First-principles data

- rutile TiO2 (space group P42/mnm), Ni substituting for Ti (Ni_{Ti}): r2SCAN meta-GGA unpaired electrons (charge 0) 0.0, unpaired electrons (charge -1) 1, unpaired electrons (charge -2) 2, local moment on the Ni atom (charge -1, in its PAW sphere) 0.86 μB, local moment on the Ni atom (charge -2, in its PAW sphere) 1.61 μB
- 4H-SiC (space group P63mc), C on Si's site next to a vacancy of Si, 4H polytype, charge -3, spin 1/2, on the hexagonal site of Si and the quasi-cubic site of Si, about Cs symmetry, nucleus: C with 3 Si at 1.77 to 1.78 Å, 3.42 Å from the atom with the most spin, mean of 2 alike: DD-PBE0 on HSE06 geometries isotropic ¹³C hyperfine coupling a 9.15 MHz, axial ¹³C hyperfine coupling b (A∥ = a + 2b) 3.42 MHz, net spin on the atom (in its Voronoi cell) 0.035 electrons
- amorphous In-Ga-Zn oxide (In:Ga:Zn = 1:3:2), O atom (bonded to 2 Ga and 1 Zn at 1.85 to 1.96 Å), defect-free, quenched sample 3: r2SCAN meta-GGA (remark: such values missed their lab check; a learned potential made the glass) quadrupole coupling C_Q of ¹⁷O 3.84 MHz, field-gradient asymmetry η 0.34
- tetragonal TiAlN2 (space group I41/amd), Zn substituting for Ti (Zn_{Ti}), an ordered alloy: r2SCAN meta-GGA Bader charge of Zn 1.21 e, magnetic moment of Zn 0.0 μB, relaxation volume 1.0 Å³, shortest Zn-N distance 2.11 Å
- neutral Si–N hydrolysis of Si(NH2)2F-NHSiH3 (Si3N4 cluster model) in water, 3 further explicit waters, in pure water, an alternative to the lowest path found, associative path: LC-ωPBE-D3(BJ)/SMD//B3LYP-D4 (remark: this method missed its lab check; the vibrations don't confirm a saddle; ωB97M-V's Si-N barriers are far below those from measured etch rates) Gibbs energy barrier at 25 °C (largest rise from the reactants or any minimum reached first) 58.6 kJ/mol
- elementary step BH2Cl* + * → BHCl* + H* on Ir(111): harmonic transition-state theory on optB88-vdW//rev-vdW-DF2 (remark: the same calculation in rev-vdW-DF2 missed its lab check on barriers; only an estimate, as no saddle converged) log10 of the forward rate constant in s⁻¹ (200 °C) 10.3, log10 of the forward rate constant in s⁻¹ (300 °C) 10.7, log10 of the forward rate constant in s⁻¹ (400 °C) 11.0, log10 of the backward rate constant in s⁻¹ (300 °C, per site at unit coverages) 9.7, log10 of the reaction probability per collision from the gas (300 °C) 0.0
- In-Ga-O in the amorphous phase (In:Ga at. ratio 3:1), In atom (bonded to 6 O; 3.64 Å from the defect) at interstitial H (charge +1; as a hydroxyl; nearest metals Ga at 2.5 Å, In at 2.7 Å, Ga at 2.9 Å, Ga at 3.2 Å and In at 3.2 Å): r2SCAN meta-GGA (remark: such values missed their lab check, which had only other elements; a learned potential made the glass) quadrupole coupling C_Q of ¹¹⁵In 122 MHz, field-gradient asymmetry η 0.76
- reaction of adsorbed MoCl4 with adsorbed H to form adsorbed MoCl3 and adsorbed HCl on the Si-terminated (112) surface of MoSi2 in the tetragonal structure: r²SCAN+rVV10//rev-vdW-DF2 (remark: the same calculation in rev-vdW-DF2 missed its lab check; the barrier may be too low, as DFT didn't follow the whole path) activation barrier from the separately adsorbed reactants 1.63 eV
- excess Au atom in non-crystalline As2Se3, charge 0, mean over cells' lowest sites: r2SCAN meta-GGA (remark: not checked against measurements; a learned potential made the glass; the guest binds to a flaw of the glass in some cells; charge or spin leaves the guest in some cells) solution energy (against bulk Au) 0.51 eV, solution energy (against a free Au atom) -2.92 eV
- gaseous WHF3, name: trifluorohydridotungsten: ωB97M-V//ωB97X-D3(BJ) (remark: a ground state's spin is unsure) W 5d share of the extra electron's orbital in the relaxed anion 70 %, W 6s share of the extra electron's orbital in the relaxed anion 29 %, root-mean-square radius of the extra electron's orbital in the relaxed anion 1.5 Å
- the reaction Ta(N(CH3)2)3(NH3)* → Ta(HN(CH3)2)(N(CH3)2)2(NH2)* on N-terminated ε-TaN(10-11): harmonic transition-state theory on r²SCAN+rVV10//rev-vdW-DF2 (remark: the same calculation in rev-vdW-DF2 missed its lab check on barriers) log10 of the forward rate constant in s⁻¹ (200 °C) 5.5, log10 of the forward rate constant in s⁻¹ (300 °C) 6.8, log10 of the forward rate constant in s⁻¹ (400 °C) 7.8, log10 of the backward rate constant in s⁻¹ (300 °C) 4.9
- chlorine substituting for oxygen in amorphous InGaZnO4, charge +1, as a chloride ion, with Cl bonded to In at 2.52 Å, Zn at 2.55 Å, In at 2.76 Å: r2SCAN meta-GGA (remark: a learned potential made the glass) highest harmonic wavenumber of the defect's atoms, with the host held 254 cm-1, Bader charge of that Cl -0.68 e
- antiparallel bilayer of WS2 sliding from AbA BaB to AbA CbC stacking, sites lettered from the bottom, anions in capitals: rev-vdW-DF2 (remark: not checked against measurements; sensitive to the choice of valence shells) interlayer binding energy (in AbA BaB stacking) 22.59 meV/Å², sliding barrier (out of AbA BaB stacking) 23.84 meV per unit cell, sliding barrier per area (out of AbA BaB stacking) 2.739 meV/Å², sliding barrier (out of AbA CbC stacking) 4.77 meV per unit cell, peak interlayer shear stress (out of AbA BaB stacking) 605 MPa
- dissociation of VOBr into VO and Br in the gas phase: PBE0-D3(BJ)//ωB97X-D3(BJ) (remark: not checked against measurements) bond dissociation energy at 0 K 3.70 eV
- a-In–Ga–Zn–O with cation ratio In:Ga:Zn = 2:3:1, In atom (neighbours O at 2.08, 2.11, 2.18, 2.18 and 2.49 Å; nearest metal Ga at 3.20 Å; 5.49 Å from the defect) at an O vacancy (charge +1; the missing O was bonded to 1 In and 2 Ga; nearest metals Ga at 1.8 Å, In at 2.1 Å, Ga at 2.6 Å, Ga at 3.4 Å and Ga at 3.7 Å): HSE06 on r²SCAN geometries (remark: a learned potential made the glass; this form is never the stable one in HSE06) net s spin on the atom (in its PAW sphere) 0.002 electrons, net p spin on the atom (in its PAW sphere) 0.001 electrons, net d spin on the atom (in its PAW sphere) 0.000 electrons
- c-CH2CH2CH2CH2CH2CH2CH2CH2/Ru(0001): rev-vdW-DF2 zero-point energy change on adsorption -0.08 eV, net Bader charge on the adsorbate 0.03 e, work function change on adsorption (one adsorbate per 1.02 nm²) -1.05 eV, highest harmonic wavenumber of the adsorbate 2957 cm-1
- gaseous SnBr2I⁺, singlet, cation of: dibromoiodotin: ωB97X-D3(BJ) Hirshfeld charge on the Sn atom 0.65 e, Hirshfeld charge on each Br atom 0.07 e, Hirshfeld charge on the I atom 0.21 e
- L12 NbRu3, r2SCAN structure: r²SCAN + Boltzmann transport with a constant mean free path (remark: this method missed its lab check) apparent carrier density from the size of the mean Hall coefficient at 295 K 7.98 ×10²² cm⁻³, Hall mobility at 295 K per nm of mean free path 1.61 cm²/(V s)
- dried amorphous SiO2, with strained, exposed Si and 1.4 free OH per nm², reaction O-H* + Ru(tmm)(CO)3 → O-Ru(CO)3(tmm·H)* (Ru(tmm)(CO)3 = tricarbonyl(trimethylenemethane)ruthenium) at a full inhibitor layer of aniline (bound by aniline → C6H6N* + H*; 1.4 per nm²), less one molecule per cell,, 1.45 nm² cell: ωB97M-V//r²SCAN+rVV10 (remark: not checked against measurements; one patch of a glass that a learned potential made; the slab has a lower form) transition-state energy (relative to the separated reactants) 0.58 eV, activation barrier (from the adsorbed state) 1.30 eV, shift of the transition-state energy by the inhibitor (inhibited less uninhibited surface, each at its best site) 0.20 eV, reaction energy (from the separated reactants to the adsorbed products) -0.99 eV
- wurtzite AlN (space group P63mc), Bi on Al's site, charge +2: HSE06 hybrid DFT (remark: from a small supercell, whose images affect the defect strongly) distance from Bi to N (the 3 nearest N) 2.07 Å, stretching force constant between Bi and N (the 3 nearest N) 15.8 eV/Å², distance from Bi to N (the 4th nearest N) 2.10 Å, stretching force constant between Bi and N (the 4th nearest N) 13.6 eV/Å²
- CsCl-type RuAl, Cr substituting for Al (Cr_{Al}): r2SCAN meta-GGA (remark: not checked against measurements) relaxation volume -1.4 Å³, slope of the formation energy with tensile biaxial strain in the (001) plane 20 meV/%, slope of the formation energy with tensile strain under uniaxial stress along [100] 7 meV/%
- an O vacancy with added N near the interface of amorphous Al2O3 on amorphous InGa3Zn2O8, 0.4 Å into the amorphous Al2O3 from interface 2: r2SCAN meta-GGA (remark: one site in one model; includes a wider rearrangement of the stack; a lower structure may be missing; an unsure charge correction; not checked against measurements) passivation reaction energy (negative if exothermic) exchanging atoms with N2 molecules (Fermi level at mid-gap of amorphous InGa3Zn2O8) 1.19 eV, passivation reaction energy (negative if exothermic) from NH3, releasing 3/2 H2 (Fermi level at mid-gap of amorphous InGa3Zn2O8) 2.18 eV
- polar orthorhombic (Pca21) HfO2 with Yb on 6.25% of the cation sites and compensating vacancies on 1.56% of the O sites, stress-free, one quasi-random Hf30Yb2O63 cell, single domain, axis 1 the long one and 3 along the polarization as counted from fluorite: DFT (PBEsol) (remark: not checked against measurements) piezoelectric constant e33 -1.23 C/m², piezoelectric constant e31 -1.29 C/m², piezoelectric constant e32 -1.31 C/m², piezoelectric constant e15 -0.18 C/m², piezoelectric constant e24 0.65 C/m²
- orthorhombic V2B3 (space group Cmcm), (010) top surface, current along [001], single crystal with fully diffuse surfaces: r²SCAN + a Boltzmann size-effect model (remark: not checked against measurements; its bulk resistivity comes from a calculation that missed its lab check) square-wire resistivity at 295 K (5 nm wide) 25.8 μΩ cm, square-wire resistivity at 295 K (10 nm wide) 18.0 μΩ cm, square-wire resistivity at 295 K (20 nm wide) 14.0 μΩ cm
- SeBr3 + Br⁺ + 2e⁻ channel in the electron ionization of gas-phase SeBr4: PBE0-D3(BJ)//ωB97X-D3(BJ) (remark: not checked against measurements) thermochemical threshold energy at 0 K 13.01 eV
- hydroxylated (-111) face of monoclinic-phase HfO2 with singly coordinated OH at 2.3 nm⁻² and bridging OH at 2.3 nm⁻², band of the torsion of OH bonded to Hf (mixed with the Hf-O stretch of OH bonded to Hf; one mode per cell) at the reacting site before the step O-H* + SiMe2(NMe2)2 → O-SiMe2(NMe2)* + HNMe2, 1.3 nm² cell: r²SCAN+rVV10 (remark: not checked against measurements) infrared intensity (per cell, field normal to the surface) 61 km/mol
- SrGeO3 crystallized in a perovskite lattice, stress-free, space group I4/mcm: DFT (PBEsol) (remark: this method missed its lab check; its symmetry isn't settled) calculated band gap 0.71 eV
- cubic Pt (space group Fm-3m), freestanding 1.18-nm-thick (100)-oriented thin film, 6 atomic layers, 300 K, current along [011]: DFT (PBEsol) (remark: not checked against measurements) ballistic conductance per width (Fermi level shifted by -0.2 eV) 27.5 G₀/nm, ballistic conductance per width (Fermi level shifted by -0.1 eV) 26.3 G₀/nm, ballistic conductance per width (Fermi level shifted by +0.1 eV) 21.6 G₀/nm, ballistic conductance per width (Fermi level shifted by +0.2 eV) 20.1 G₀/nm
- slab model of the tetragonal Hf0.5Zr0.5O2 (101) surface (P42/nmc, free-standing, 5 cation layers), indexed on a 3.6 × 3.6 × 5.2 Å cell, Hf and Zr in alternate planes, with 1 HF taken up on each face per 45 Å² cell: r²SCAN on r²SCAN+rVV10 geometries (remark: not checked against measurements; sensitive to the arrangement of H) magnitude of the difference between its faces' vacuum levels 0.08 eV
- a-In–Ga–Zn–O with cation ratio In:Ga:Zn = 4:1:1, O atom (bonded to 2 In and 2 Ga; 3.11 Å from the defect) at an O vacancy (charge 0; the missing O was bonded to 2 In and 2 Ga; nearest metals Ga at 1.5 Å, Ga at 1.7 Å, In at 2.3 Å, In at 2.4 Å and Ga at 3.4 Å): r2SCAN meta-GGA (remark: such values missed their lab check; a learned potential made the glass; the structure isn't a minimum in HSE06) quadrupole coupling C_Q of ¹⁷O 1.58 MHz, field-gradient asymmetry η 0.28
- theta-Al2O3 (space group C2/m), Li migration by the interstitial mechanism, path: the lowest for long-range travel along one line, charge +1: HSE06 hybrid DFT (remark: not checked against measurements) lowest principal value of the saddle's elastic dipole less the ground state's orientation average (positive if it expands the crystal) -2.3 eV, middle principal value of the saddle's elastic dipole less the ground state's orientation average (positive if it expands the crystal) -0.6 eV, highest principal value of the saddle's elastic dipole less the ground state's orientation average (positive if it expands the crystal) 5.1 eV
- AlSb (space group F-43m), Lomer edge dislocation, Burgers vector 1/2⟨110⟩, line along ⟨110⟩, glide plane (001), core structure: 5/7 ring, dipole array with cores 22 Å apart: r2SCAN meta-GGA (remark: not checked against measurements; the crystal between the cell's cores is strongly sheared) shortest Al-Sb bond (at the Sb core) 2.58 Å, longest Al-Sb bond (at the Sb core) 2.88 Å, Sb-Sb bond length (at the Sb core) 2.87 Å